Task: estimate the PET-MAD-S 1.6 (machine-learned potential) result for an atomically thin sheet of InTaS<sub>2</sub>Se<sub>2</sub>.
Answer: formation enthalpy -0.79 eV per atom

Q: What does DFT (PBE) give for SbBP<sub>2</sub> (P3m1, No. 156)?
A: The formation enthalpy is 0.21 eV per atom.

Task: estimate the DFT (PBE) result for Mn<sub>6</sub>Pt<sub>5</sub>Ni (Pmmm, No. 47) (remark: doubtful).
Answer: formation enthalpy -0.29 eV per atom

Q: What does DFT (PBE) give for CdSiMoO<sub>6</sub> (P312, No. 149)?
A: The formation enthalpy is -1.92 eV per atom.

Q: What does DFT (PBEsol) give for NaSbTe<sub>2</sub> (P3m1, No. 156)?
A: The formation enthalpy is -0.27 eV per atom.

Task: estimate the DFT (PBEsol) result for NiAuSn<sub>8</sub> (C222, No. 21) (remark: doubtful: it includes the strain energy of another functional's geometry).
Answer: formation enthalpy -0.14 eV per atom

Q: What does MACE-MPA-0 (machine-learned potential) give for NaScTe2 (I4/mcm)?
A: The formation enthalpy is -1.03 eV per atom.

Task: estimate the rSCAN result for BaLu2Ti (P-6m2) (remark: doubtful: it includes the strain energy of another functional's geometry).
Answer: formation enthalpy 0.38 eV per atom